Simulation summary

YCuBi₂ (P4/nmm, #129), (100) face, 6.7 Å thick film by DFT-HSE06 (remark: doubtful: it includes the strain energy of another functional's geometry) → surface energy per unit area 0.8 J m⁻²
LaIrSn₃ (I4mm, #107), (100) face, 4.8 Å thick film by PET-OMAD-S (machine-learned potential) → surface energy per unit area 0.7 J m⁻²
MgYAu₂ (P6₃/mmc, #194), (10-10) face, 4.0 Å thick film by PET-MAD-S 1.6 (machine-learned potential) → surface energy per unit area 1.4 J m⁻²
Ag₂Cu₇ (P-31m, #162), (11-20) face, 9.1 Å thick film by EAM (force field) → surface energy per unit area 1.4 J m⁻²
Sc₂SbBi (Pbcm, #57), (010) face, 10.8 Å thick film by r2SCAN+SOC (remark: doubtful: it includes the strain energy of another functional's geometry) → surface energy per unit area 0.9 J m⁻²
In₃Ga₂P₂As₃ (Cm, #8), (010) face, 6.2 Å thick film by MACE-MPA-0 (machine-learned potential) → surface energy per unit area 0.5 J m⁻²
BaCaTe4 (P4/nbm), (100) surface, 6.9 Å film by r2SCAN+D3(BJ)-ATM → surface energy per unit area 0.5 J m⁻²
Sc₂SiSe (Cmcm, #63), (010) face, 10.4 Å thick film by MS0 (remark: doubtful: it includes the strain energy of another functional's geometry) → surface energy per unit area 0.2 J m⁻²
TlMnCl₃ (Pnma, #62), (010) face, 7.5 Å thick film by PET-OMat-S (machine-learned potential) → surface energy per unit area 0.1 J m⁻²
Rb2LiAs (Cmcm), (010) surface, 12.3 Å film by DFT-r2SCAN (remark: doubtful: it includes the strain energy of another functional's geometry) → surface energy per unit area 0.6 J m⁻²
MgAgCl₃ (R-3, #148), (11-20) face, 9.7 Å thick film by HISS (remark: doubtful: it includes the strain energy of another functional's geometry) → surface energy per unit area 0.2 J m⁻²
AuCoO2 (R-3m), (11-20) surface, 12.9 Å film by DFT-PBEsol (remark: doubtful) → surface energy per unit area 1.5 J m⁻²
UMoC₂ (Pnma, #62), (001) face, 16.5 Å thick film by PET-OMat-S (machine-learned potential) → surface energy per unit area 2.7 J m⁻²
SrAuAg (Pnma, #62), (110) face, 4.0 Å thick film by r2SCAN+SOC (remark: doubtful: it includes the strain energy of another functional's geometry) → surface energy per unit area 0.8 J m⁻²
NaO₃ (Imm2, #44), (010) face, 13.5 Å thick film by DFT (LDA) (remark: doubtful: it includes the strain energy of another functional's geometry) → surface energy per unit area 0.7 J m⁻²
cubic Pu₃Ga, (311) face, 5.4 Å thick film by DFT-PBEsol (remark: not the ground state) → surface energy per unit area 1.4 J m⁻²
FeCoPdNi (P4mm), (110) surface, 7.2 Å film by PET-OMat-S (machine-learned potential) → surface energy per unit area 2.0 J m⁻²
RhCo₂Al₃ (P4/mmm, #123), (110) face, 6.1 Å thick film by DFT-r2SCAN (remark: doubtful) → surface energy per unit area 2.2 J m⁻²
NaAgN₂O₄ (Fdd2, #43), (010) face, 8.3 Å thick film by DFT-HSE06 → surface energy per unit area 0.2 J m⁻²
SrNiTeO₆ (P312, #149), (11-20) face, 10.0 Å thick film by r2SCAN+rVV10 (remark: doubtful: the cells may be in different spin or electronic states, so their differences needn't come from the stated change) → surface energy per unit area 1.6 J m⁻²
BaCuPS₄ (I-4, #82), (100) face, 6.8 Å thick film by PET-OMat-S (machine-learned potential) → surface energy per unit area 0.1 J m⁻²
FePd₃Cu (Cmcm, #63), (001) face, 3.9 Å thick film by DFT-PBEsol → surface energy per unit area 2.0 J m⁻²
TiPd₅Cu₂ (I4/mmm, #139), (100) face, 9.8 Å thick film by DFT-r2SCAN → surface energy per unit area 1.8 J m⁻²
RhPdNiAl (F-43m, #216), (110) face, 8.4 Å thick film by HSE12s (remark: doubtful: it includes the strain energy of another functional's geometry) → surface energy per unit area 0.6 J m⁻²